Simulation summary

Crystal	Symmetry	Case	Theory	Remark	Result
Mg2ScPd	Cmcm	Zn substituting for Mg, 1 in 12	r2SCAN+rVV10+SOC	-	density of states within about 0.4 eV of the Fermi level 0.584 states/eV per atom
Pb5SSe2Te2	I4mm	(1 1 0) surface plane, 8.8 Å thick film	DFT-HSE06	-	mean distance to the nearest neighbour 2.875 Å; distance between the film's outermost nuclei 8.087 Å; shortest distance between two atoms 2.710 Å
FeCoPt4Ni3	Cm	-	PET-OMat-S (machine-learned potential)	-	shear modulus (Hill average) 94.86 GPa; Young's modulus (Hill average) 240.0 GPa; highest zone-centre vibration of the computed cell 243.6 cm⁻¹; energy of mixing from Fe2Pt4Ni3 and Co2Pt4Ni3 in the C2/m structure 0.391 meV/atom; Poisson's ratio (Hill average) 0.265; longitudinal speed of sound in a polycrystal 4.418 km/s
BaVF6	R-3m	(11-20) surface plane, 3.7 Å thick film	DFT-r2SCAN	-	electron affinity 5.31 eV
Ba2PdGe	R3m	(11-20) surface plane, 9.0 Å thick film	HISS	doubtful: it includes the strain energy of another functional's geometry	surface energy 0.55 J/m²
TaCu2Al	P4mm	Ga on the Al site, 1 of 8 replaced	r2SCAN+D3(BJ)	-	substitution energy 0.28 eV
FeAuZn	P4/nmm	Al substituting for Fe, 1 in 8	PBEsol+DMFT	-	largest lasting moment of a d shell in the paramagnet 1.976 μB; largest instantaneous moment of a d shell 2.404 μB
Ba2LuScAu2Te6	C2/m	-	AM05	-	volume 30.1 Å³ per atom